DFT results

* monoclinic Sc4O4SeS2 (Pc): Boltzmann equation in r2SCAN relative coherence contribution to the lattice thermal conductivity at room temperature (BTE, r2SCAN) 13.71 %, ratio of largest to smallest principal lattice thermal conductivity at room temperature from the phonon Boltzmann equation at the r²SCAN level 3.89, minimum over directions of the lattice thermal conductivity κl at room temperature from r2SCAN Boltzmann transport 1.86 W m-1 K-1, average frequency-normalised phonon broadening at room temperature at the r2SCAN level 1.9 %, average κL (r2SCAN, 300 K) 4.49 W m-1 K-1
* defect chalcopyrite ZnAl2Te4: Boltzmann equation in r2SCAN relative coherence contribution to the lattice thermal conductivity at room temperature (BTE, r2SCAN) 1.00 %, ratio of largest to smallest principal lattice thermal conductivity at room temperature from the phonon Boltzmann equation at the r²SCAN level 1.10, minimum over directions of the lattice thermal conductivity κl at room temperature from r2SCAN Boltzmann transport 6.00 W m-1 K-1, r2SCAN BTE mode-averaged phonon linewidth normalized by frequency at room temperature 0.70 %, directionally averaged lattice thermal conductivity κL at room temperature from the r2SCAN phonon BTE 6.19 W m-1 K-1, average lattice thermal conductivity at room temperature for a grain size of 20 nm (r2SCAN) 1.6 W m-1 K-1
* Cd4Te3Se (Pmm2): Boltzmann equation in r2SCAN+rVV10 relative coherence contribution to the lattice thermal conductivity at room temperature (BTE, r2SCAN) 2.97 %, κ_lat anisotropy (most conductive over least conductive direction) at room temperature in r2SCAN with a dispersion correction 1.1, lowest directional κL at room temperature (r2SCAN+vdW) 3.54 W m-1 K-1, mean relative phonon linewidth at room temperature (dispersion-corrected r2SCAN) 3.1 %, directionally averaged lattice thermal conductivity κL at room temperature from the r2SCAN phonon BTE 3.74 W m-1 K-1
* monoclinic Cd2Si2SbAs3 (C2): Boltzmann equation in r2SCAN relative coherence contribution to the lattice thermal conductivity at room temperature (BTE, r2SCAN) 1.30 %, ratio of largest to smallest principal lattice thermal conductivity at room temperature from the phonon Boltzmann equation at the r²SCAN level 1.14, minimum over directions of the lattice thermal conductivity κl at room temperature from r2SCAN Boltzmann transport 5.45 W m-1 K-1, r2SCAN BTE mode-averaged phonon linewidth normalized by frequency at room temperature 1.17 %, directionally averaged lattice thermal conductivity κL at room temperature from the r2SCAN phonon BTE 5.71 W m-1 K-1
* rhombohedral Sr3Sc(BO3)3 (R-3): Boltzmann equation in r2SCAN relative coherence contribution to the lattice thermal conductivity at room temperature (BTE, r2SCAN) 22.73 %, ratio of largest to smallest principal lattice thermal conductivity at room temperature from the phonon Boltzmann equation at the r²SCAN level 1.31, minimum over directions of the lattice thermal conductivity κl at room temperature from r2SCAN Boltzmann transport 1.78 W m-1 K-1, r2SCAN BTE mode-averaged phonon linewidth normalized by frequency at room temperature 2.60 %, average κL (r2SCAN, 300 K) 1.97 W m-1 K-1
* tetragonal Mg2SnSiP4 (I-4): Boltzmann equation in r2SCAN+rVV10 relative coherence contribution to the lattice thermal conductivity at room temperature (BTE, r2SCAN) 0.55 %, ratio of largest to smallest principal lattice thermal conductivity at room temperature from the phonon Boltzmann equation at the r²SCAN level 1.04, minimum over directions of the lattice thermal conductivity κl at room temperature from r2SCAN Boltzmann transport 16.03 W m-1 K-1, mean relative phonon linewidth at room temperature (dispersion-corrected r2SCAN) 0.6 %, directionally averaged lattice thermal conductivity κL at room temperature from the r2SCAN phonon BTE 16.42 W m-1 K-1
* tetragonal CaGa2GeN4 (I-42m): Boltzmann equation in r2SCAN relative coherence contribution to the lattice thermal conductivity at room temperature (BTE, r2SCAN) 0.76 %, ratio of largest to smallest principal lattice thermal conductivity at room temperature from the phonon Boltzmann equation at the r²SCAN level 1.19, minimum over directions of the lattice thermal conductivity κl at room temperature from r2SCAN Boltzmann transport 23.12 W m-1 K-1, r2SCAN BTE mode-averaged phonon linewidth normalized by frequency at room temperature 0.87 %, average κL (r2SCAN, 300 K) 26.1 W m-1 K-1
* tetragonal Ca2HgCdSe4 (I-42m): Boltzmann equation in r2SCAN+rVV10 relative coherence contribution to the lattice thermal conductivity at room temperature (BTE, r2SCAN) 16.19 %, κ_lat anisotropy (most conductive over least conductive direction) at room temperature in r2SCAN with a dispersion correction 1.93, lowest directional κL at room temperature (r2SCAN+vdW) 0.50 W m-1 K-1, mean relative phonon linewidth at room temperature (dispersion-corrected r2SCAN) 4.5 %, directionally averaged lattice thermal conductivity κL at room temperature from the r2SCAN phonon BTE 0.81 W m-1 K-1